First-principles data

Formula & Space group & Method & Remark & σ/τ (undoped, best-conducting axis, 600 K) [×10¹⁸ per Ω m s] & σ/τ (undoped, best-conducting axis, 900 K) [×10¹⁸ per Ω m s] & Undoped σ/τ along the second-best conducting axis at 600 K [×10¹⁸ per Ω m s] & Undoped σ/τ along the second-best conducting axis at 900 K [×10¹⁸ per Ω m s] & σ$_{3}$/τ (undoped, 600 K) [×10¹⁸ per Ω m s] & σ$_{3}$/τ (undoped, 900 K) [×10¹⁸ per Ω m s] \\
\hline
Mg3Hf2TiN6 & C2/m & r2SCAN+SOC & The undoped crystal's own electrons and holes change the coefficient by 10 μV/K or more up to 10¹⁸ per cm³ at 900 K, and the second set's often at heavier doping and lower temperature too. Those values hang on the gap, and on giving electrons and holes the same relaxation time. r2SCAN usually makes a gap too narrow. HSE06 gives these bands a gap of 1.73 eV & 0.00027 & 0.019 & 0.00022 & 0.015 & 0.00015 & 0.011 \\